{"compound": "TiSi2", "system": "(010) film, about 8 Å thick", "method": "AM05", "theoretical electronic band gap [eV]": 0.00}
{"compound": "GeSi₅N₈", "space_group": "I4̄", "system": "Bi(Si) center (site 2 of 2), 1 in 20", "method": "DFT (PBEsol)", "net spin magnetization integrated over the cell [Bohr magnetons]": 1, "maximum site-projected spin moment [Bohr magnetons]": 0.128}
{"compound": "lead zinc oxide (Pb₂ZnO₃)", "space_group": "P4mm", "system": "Tl(Pb) center (site 1 of 4), 12.5% Tl", "method": "HSE03", "theoretical E_gap (HOMO-LUMO) [eV]": 0.000}
{"compound": "GaAlNAs", "space_group": "P3m1", "system": "under -1% of biaxial strain in the (0001) plane (on the ordered crystal's own axes)", "method": "DFT (PBEsol)", "unit-cell parameter a [Å]": 3.525, "cell parameter along the c axis [Å]": 6.010}
{"compound": "scandium aluminum nitride (Sc₃Al₂N₅)", "space_group": "I4/mmm", "method": "optB88-vdW", "theoretical electronic band gap [eV]": 0.30}
{"compound": "wurtzite ZnS", "space_group": "P63mc", "system": "(11-20) surface, 5.7 Å film", "method": "DFT (PBEsol)", "mean distance to the closest neighbouring atom [Å]": 2.264, "film thickness measured between the outermost atomic centers [Å]": 4.024, "min. internuclear distance [Å]": 2.237}
{"compound": "Ta₃NbN₄O₄", "space_group": "Cm", "system": "Ti(Ta) center (site 1 of 3), 1 in 12", "method": "r2SCAN meta-GGA", "theoretical largest gap near EF [eV]": 2.120, "theoretical E_gap (HOMO-LUMO) [eV]": 0.000}
{"compound": "2H-VTe2", "space_group": "P63/mmc", "method": "DFT-LDA", "DOS at the Fermi level [states/eV per atom]": 0.497, "near-EF spin polarization [%]": -37.38, "maximum site-projected spin moment [Bohr magnetons]": 0.755}
{"compound": "potassium hafnium zirconium fluoride (K₄HfZrF₁₂)", "space_group": "C2", "method": "HSE06 hybrid DFT", "theoretical electronic band gap [eV]": 8.21}
{"compound": "Zr₆C₂PN", "space_group": "R3", "method": "DFT (PBE)", "theoretical electronic band gap [eV]": 0.00}
{"compound": "gallium aluminum arsenide (GaAlAs₂)", "space_group": "Cm", "method": "r2SCAN meta-GGA", "unit-cell parameter a [Å]": 14.89, "b-axis length [Å]": 4.002, "cell parameter along the c axis [Å]": 9.557}
{"compound": "double perovskite strontium magnesium tungstate", "space_group": "I4/m", "method": "r2SCAN meta-GGA", "unit-cell parameter a [Å]": 5.570, "cell parameter along the c axis [Å]": 7.970, "lab value": "a = 5.588 Å (tetragonal perovskite, 298 K)"}